First-principles data

MnRh2Ti (space group P4/mmm)
functional: r2SCAN+SOC
MCA constant: 0.071 MJ/m³
E_MAE: 0.025 meV per magnetic atom
μ₀H_a: 0.18 T
magnetic hardness parameter κ: 0.30
theoretical maximum energy product: 116 kJ/m³

Co2NbV (space group P4/mmm)
functional: r2SCAN+SOC
MCA constant: -0.051 MJ/m³
E_MAE: -0.0056 meV per magnetic atom

RbCr(C2O4)2·2H2O (space group C2/m)
functional: r2SCAN+SOC
MCA constant: 0.051 MJ/m³
E_MAE: 0.077 meV per magnetic atom

Mn4TaV3 (space group Pmmm)
functional: r2SCAN+SOC
MCA constant: 0.72 MJ/m³
E_MAE: 0.070 meV per magnetic atom

Co2Ni5Pt2 (space group C2/m)
functional: r2SCAN+SOC
MCA constant: 0.20 MJ/m³
E_MAE: 0.019 meV per magnetic atom
μ₀H_a: 0.54 T
magnetic hardness parameter κ: 0.54
theoretical maximum energy product: 171 kJ/m³

CoMn5V6 (space group Immm)
functional: r2SCAN+SOC
MCA constant: 0.021 MJ/m³
E_MAE: 0.0016 meV per magnetic atom

CoMnZn4 (space group C2/m)
functional: r2SCAN+SOC
MCA constant: 0.25 MJ/m³
E_MAE: 0.063 meV per magnetic atom

CuMnNi2 (space group P4/mmm)
functional: r2SCAN+SOC
MCA constant: -0.18 MJ/m³
E_MAE: -0.017 meV per magnetic atom

CrMnPd14 (space group P4/mmm)
functional: r2SCAN+SOC
MCA constant: -0.22 MJ/m³
E_MAE: -0.16 meV per magnetic atom

Cr2AlSi3 (space group P4mm)
functional: r2SCAN+SOC
MCA constant: 0.0071 MJ/m³
E_MAE: 0.0016 meV per magnetic atom

Y2MnGa3 (space group P63/mmc)
functional: r2SCAN+SOC
MCA constant: 0.14 MJ/m³
E_MAE: 0.10 meV per magnetic atom
μ₀H_a: 1.0 T
magnetic hardness parameter κ: 1.20
theoretical maximum energy product: 24 kJ/m³

AsCoCu (space group P4/nmm)
functional: r2SCAN+SOC
MCA constant: -0.41 MJ/m³